Simulation summary

## SnGe3 (space group R-3m), Ge_Sn^0 defect, Ge-rich environment, 32 atoms per supercell
SCAN+rVV10 results
remark: doubtful: it includes the strain energy of another functional's geometry
E_form: 0.2 eV

## Sr2Ir4ZnSn3 (space group P-4m2), V_Sn^0 defect (4-fold site), relative to the pure elements, supercell of 30 atoms
PET-OMAD-S (machine-learned potential) results
E_form: 2.3 eV

## RhPtCu2 (space group P4/mmm), V_Pt^0 defect, relative to the pure elements, supercell of 32 atoms
PET-OMat-S (machine-learned potential) results
E_form: 1.5 eV

## BaCaGa2Si2 (space group P63/mmc), V_Ba^0 defect, relative to the pure elements, supercell of 36 atoms
HSE results
remark: doubtful: it includes the strain energy of another functional's geometry
E_form: 2.4 eV

## W3Mo3Ni2 (space group P4mm), V_Ni^0 defect (next to 8 Mo and 4 W), relative to the pure elements, supercell of 32 atoms
BLYP results
remark: doubtful: it includes the strain energy of another functional's geometry
E_form: 2.1 eV

## Si7Ge3Sn4 (space group P1), V_Ge^0 defect (next to 3 Si and 1 Sn), relative to the pure elements, supercell of 28 atoms
r2SCAN+SOC results
remark: doubtful: it includes the strain energy of another functional's geometry
E_form: 1.3 eV

## NbMnFeAl (space group F-43m), Al_Nb^0 defect, relative to the pure elements, supercell of 32 atoms
PET-OMat-S (machine-learned potential) results
E_form: 0.2 eV

## NbWS3Se (space group Pm), neutral W vacancy, 36-atom cell, from the pure elements
PET-OMAD-S (machine-learned potential) results
remark: doubtful: it includes the strain energy of another functional's geometry
E_form: 5.9 eV

## La2Ni3GaGe4 (space group P-4m2), Ge_Ni^0 defect (4-fold site), relative to the pure elements, supercell of 30 atoms
r²SCAN results
E_form: 0.7 eV

## MgCd2HgTe4 (space group I-42m), Cd_i^0 defect, relative to the pure elements, supercell of 40 atoms
WC results
remark: doubtful: it includes the strain energy of another functional's geometry
E_form: 1.5 eV

## Cd2SSe (space group P-1), neutral Cd vacancy (next to 2 S and 4 Se), 36-atom cell, from the pure elements
PET-OMat-S (machine-learned potential) results
E_form: 1.9 eV

## Hf4Ti2Al3C3 (space group C2/c), V_C^0 defect (site 1 of 2), relative to the pure elements, supercell of 24 atoms
LDA results
remark: doubtful: it includes the strain energy of another functional's geometry
E_form: 3.5 eV

## Sr2Au7Zn (space group P-4m2), V_Au^0 defect (site 2 of 5), relative to the pure elements, supercell of 30 atoms
HSE results
remark: doubtful: it includes the strain energy of another functional's geometry
E_form: 0.6 eV

## NaBiTi2O6 (space group R3), neutral Bi-on-Na antisite, 40-atom cell, from the pure elements
GGA-PBEsol results
remark: doubtful
E_form: 3.5 eV

## Pt7Ag5 (space group C2/m), V_Pt^0 defect (next to 6 Ag and 6 Pt), Ag-rich environment, 36 atoms per supercell
AM05 results
remark: doubtful: it includes the strain energy of another functional's geometry
E_form: 2.2 eV

## Ca2Pd9Sb4 (space group P-3m1), neutral Ca vacancy, 45-atom cell, from the pure elements
optB88-vdW results
remark: doubtful: it includes the strain energy of another functional's geometry
E_form: 2.1 eV

## Ba3InSe4Cl (space group I4/mcm), V_Ba^0 defect (9-fold site), relative to the pure elements, supercell of 36 atoms
PBEsol+D3 results
remark: doubtful: it includes the strain energy of another functional's geometry
E_form: 6.7 eV

## RbLiBr2 (space group Immm), Li_i^0 defect, relative to the pure elements, supercell of 40 atoms
SevenNet-0 (machine-learned potential) results
E_form: -0.9 eV

## Ga2AlP3 (space group Pm), V_Ga^0 defect (site 4 of 4), relative to the pure elements, supercell of 24 atoms
mBEEF results
remark: doubtful: it includes the strain energy of another functional's geometry
E_form: 4.8 eV

## Hf2TiInN (space group P4/mmm), O_i^0 defect, relative to the pure elements, supercell of 30 atoms
r²SCAN results
remark: doubtful: it includes the strain energy of another functional's geometry
E_form: -3.7 eV

## Ba2CuGe3 (space group Fmmm), Cu_Ge^0 defect (site 1 of 2), relative to the pure elements, supercell of 24 atoms
LDA results
remark: doubtful: it includes the strain energy of another functional's geometry
E_form: 1.6 eV

## RhPt5Zn6 (space group P2/m), neutral Zn vacancy (next to 7 Pt, 1 Rh and 4 Zn), 24-atom cell, from the pure elements
GGA-PBEsol results
E_form: 2.2 eV

## LiCd2AlSe4 (space group I-4), neutral Se vacancy, 40-atom cell, from the pure elements
HSE results
remark: doubtful: it includes the strain energy of another functional's geometry
E_form: 3.3 eV

## Al2PAs (space group C2), V_Al^0 defect (next to 2 As and 2 P), relative to the pure elements, supercell of 36 atoms
LDA results
remark: doubtful: it includes the strain energy of another functional's geometry
E_form: 4.2 eV

## Cd2HgZnTe4 (space group Pmm2), V_Zn^0 defect, relative to the pure elements, supercell of 32 atoms
PET-OMAD-S (machine-learned potential) results
E_form: 2.0 eV

## InCr3VTe8 (space group R3m), neutral Te vacancy (next to 3 Cr and 1 In), 26-atom cell, from the pure elements
r²SCAN results
E_form: 2.0 eV

## Pb7F12Cl2 (space group P-6), neutral Pb vacancy (next to 7 F), 42-atom cell, from the pure elements
SevenNet-l3i5 (machine-learned potential) results
E_form: 5.5 eV

## Pt4Au5 (space group I4/mmm), V_Au^0 defect (next to 6 Au and 6 Pt), Pt-rich environment, 27 atoms per supercell
SG4 results
remark: doubtful: it includes the strain energy of another functional's geometry
E_form: 1.6 eV

## Cd4ZnS4Te (space group Imm2), V_S^0 defect (site 4 of 4), relative to the pure elements, supercell of 30 atoms
LDA results
remark: doubtful: it includes the strain energy of another functional's geometry
E_form: 4.1 eV

## Cs2Pt2NiSe4 (space group Fmmm), neutral Ni vacancy, 36-atom cell, from the pure elements
r2SCAN+rVV10 results
remark: doubtful: it includes the strain energy of another functional's geometry
E_form: 1.6 eV

## Lu5Si3O (space group Fmmm), V_Lu^0 defect (17-fold site), relative to the pure elements, supercell of 36 atoms
r2SCAN+D4 results
E_form: 2.4 eV

## Ga3Al3PAs5 (space group Pmm2), neutral Ga-on-As antisite (next to 4 Al), 24-atom cell, from the pure elements
LDA results
E_form: 2.9 eV